1. Ga2 Y3 Zn1 in I4/mmm, No. 139, I4/mmm ordering, 67% unlike pairs: PET-MAD-S 1.6 (machine-learned potential) E_form -0.59 eV/atom
2. Ge2 S1 Sn4 Te5 in P3m1, No. 156: DFT (PBEsol) E_form -0.23 eV/atom
3. Ti4W5 in I4/mmm: hybrid DFT (HSE06) E_form 0.05 eV/atom
4. Ba1 Cu1 S2 Te1 Y1 in Cmcm, No. 63: PET-OMAD-S (machine-learned potential) E_form -1.56 eV/atom
5. N2 Se1 Sn2 in P6_3/mmc, No. 194: SevenNet-l3i5 (machine-learned potential) E_form 0.24 eV/atom
6. Br1 Cl14 P3 in I4/m, No. 87: DFT (r2SCAN) E_form -0.74 eV/atom
7. LiNbO3-type TiNiO3: rSCAN (remark: not the ground state; doubtful: it includes the strain energy of another functional's geometry) E_form -2.51 eV/atom; vs expt.: TiNiO3 (trigonal): formation enthalpy = -1202.1 kJ/mol (298 K)
8. CdRhCo2C in P4/mmm: mBEEF (remark: doubtful: it includes the strain energy of another functional's geometry) E_form 0.12 eV/atom
9. Cd3 Mg1 S2 Se2 in R3m, No. 160: LAK (remark: doubtful: it includes the strain energy of another functional's geometry) E_form -1.04 eV/atom
10. Co1 In1 Rh2 in I4/mmm, No. 139: DFT (PBEsol) E_form -0.04 eV/atom
11. V4Fe5Ge in P4/mmm: DFT (r2SCAN) (remark: doubtful) E_form -0.03 eV/atom
12. Co3 Ni4 Pt1 in P4/mmm, No. 123: DFT (PBEsol) E_form 0.02 eV/atom
13. Hf4NiPd7Pb4 in P-43m: DFT (PBEsol) E_form -0.44 eV/atom
14. Al1 As8 B3 Ga4 in Pmm2, No. 25: DFT (r2SCAN) E_form -0.17 eV/atom
15. Br2 La2 Si1 in R-3m, No. 166: rVV10 E_form -1.58 eV/atom
16. F6 Ga1 Tl1 in R-3, No. 148: hybrid DFT (HSE06) E_form -2.32 eV/atom